{"formula": "gaseous GaMe(tBu)", "case": "name: (tert-butyl)(methyl)gallium", "xc": "G0W0@ωB97X-D3(BJ)//ωB97X-D3(BJ)", "remark": "not checked against measurements", "E_B of occupied level 1 (numbered from the HOMO, degenerate levels grouped) [eV]": 6.9, "E_B of occupied level 2 (numbered from the HOMO, degenerate levels grouped) [eV]": 8.7, "E_B of occupied level 3 (numbered from the HOMO, degenerate levels grouped) [eV]": 9.2, "E_B of occupied level 4 (numbered from the HOMO, degenerate levels grouped) [eV]": 11.8, "E_B of occupied level 5 (numbered from the HOMO, degenerate levels grouped) [eV]": 12.1, "E_B of occupied level 6 (numbered from the HOMO, degenerate levels grouped) [eV]": 12.7}
{"formula": "gaseous BMeBr2", "case": "name: dibromo(methyl)borane", "xc": "G0W0@ωB97X-D3(BJ)//ωB97X-D3(BJ)", "E_B of occupied level 1 (numbered from the HOMO, degenerate levels grouped) [eV]": 10.6, "E_B of occupied level 2 (numbered from the HOMO, degenerate levels grouped) [eV]": 11.0, "E_B of occupied level 3 (numbered from the HOMO, degenerate levels grouped) [eV]": 11.0, "E_B of occupied level 4 (numbered from the HOMO, degenerate levels grouped) [eV]": 12.0, "E_B of occupied level 5 (numbered from the HOMO, degenerate levels grouped) [eV]": 12.9, "E_B of occupied level 6 (numbered from the HOMO, degenerate levels grouped) [eV]": 13.7}
{"formula": "gaseous ScI2(OH)", "case": "name: hydroxodiiodoscandium", "xc": "G0W0@ωB97X-D3(BJ)//ωB97X-D3(BJ)", "remark": "not checked against measurements", "E_B of occupied level 1 (numbered from the HOMO, degenerate levels grouped) [eV]": 9.6, "E_B of occupied level 2 (numbered from the HOMO, degenerate levels grouped) [eV]": 10.0, "E_B of occupied level 3 (numbered from the HOMO, degenerate levels grouped) [eV]": 10.5, "E_B of occupied level 4 (numbered from the HOMO, degenerate levels grouped) [eV]": 11.1, "E_B of occupied level 5 (numbered from the HOMO, degenerate levels grouped) [eV]": 12.8, "E_B of occupied level 6 (numbered from the HOMO, degenerate levels grouped) [eV]": 17.4}
{"formula": "gaseous SrBr", "case": "name: strontium monobromide", "xc": "G0W0@ωB97X-D3(BJ)//ωB97X-D3(BJ)", "remark": "not checked against measurements", "E_B of occupied level 1 (numbered from the HOMO, degenerate levels grouped) [eV]": 5.8, "E_B of occupied level 2 (numbered from the HOMO, degenerate levels grouped) [eV]": 9.7, "E_B of occupied level 3 (numbered from the HOMO, degenerate levels grouped) [eV]": 10.3, "E_B of occupied level 4 (numbered from the HOMO, degenerate levels grouped) [eV]": 22.2}
{"formula": "gaseous SiMe2(NH2)", "case": "name: amidodimethylsilicon", "xc": "G0W0@ωB97X-D3(BJ)//ωB97X-D3(BJ)", "remark": "not checked against measurements", "E_B of occupied level 1 (numbered from the HOMO, degenerate levels grouped) [eV]": 7.1, "E_B of occupied level 2 (numbered from the HOMO, degenerate levels grouped) [eV]": 10.2, "E_B of occupied level 3 (numbered from the HOMO, degenerate levels grouped) [eV]": 10.9, "E_B of occupied level 4 (numbered from the HOMO, degenerate levels grouped) [eV]": 10.9, "E_B of occupied level 5 (numbered from the HOMO, degenerate levels grouped) [eV]": 11.2, "E_B of occupied level 6 (numbered from the HOMO, degenerate levels grouped) [eV]": 12.4}
{"formula": "gaseous BuPO3H2", "case": "name: butylphosphonic acid", "xc": "G0W0@ωB97X-D3(BJ)//ωB97X-D3(BJ)", "E_B of occupied level 1 (numbered from the HOMO, degenerate levels grouped) [eV]": 11.0, "E_B of occupied level 2 (numbered from the HOMO, degenerate levels grouped) [eV]": 11.2, "E_B of occupied level 3 (numbered from the HOMO, degenerate levels grouped) [eV]": 12.1, "E_B of occupied level 4 (numbered from the HOMO, degenerate levels grouped) [eV]": 12.4, "E_B of occupied level 5 (numbered from the HOMO, degenerate levels grouped) [eV]": 12.7, "E_B of occupied level 6 (numbered from the HOMO, degenerate levels grouped) [eV]": 13.1}
{"formula": "gaseous HOCH2CH2OH", "case": "name: ethylene glycol", "xc": "G0W0@ωB97X-D3(BJ)//ωB97X-D3(BJ)", "E_B of occupied level 1 (numbered from the HOMO, degenerate levels grouped) [eV]": 10.8, "E_B of occupied level 2 (numbered from the HOMO, degenerate levels grouped) [eV]": 11.4, "E_B of occupied level 3 (numbered from the HOMO, degenerate levels grouped) [eV]": 12.5, "E_B of occupied level 4 (numbered from the HOMO, degenerate levels grouped) [eV]": 13.3, "E_B of occupied level 5 (numbered from the HOMO, degenerate levels grouped) [eV]": 14.6, "E_B of occupied level 6 (numbered from the HOMO, degenerate levels grouped) [eV]": 15.2}
{"formula": "gaseous Se(NH2)(NEtMe)", "case": "name: amido(ethylmethylamido)selenium", "xc": "G0W0@ωB97X-D3(BJ)//ωB97X-D3(BJ)", "E_B of occupied level 1 (numbered from the HOMO, degenerate levels grouped) [eV]": 8.6, "E_B of occupied level 2 (numbered from the HOMO, degenerate levels grouped) [eV]": 9.0, "E_B of occupied level 3 (numbered from the HOMO, degenerate levels grouped) [eV]": 9.9, "E_B of occupied level 4 (numbered from the HOMO, degenerate levels grouped) [eV]": 12.1, "E_B of occupied level 5 (numbered from the HOMO, degenerate levels grouped) [eV]": 12.7, "E_B of occupied level 6 (numbered from the HOMO, degenerate levels grouped) [eV]": 13.3}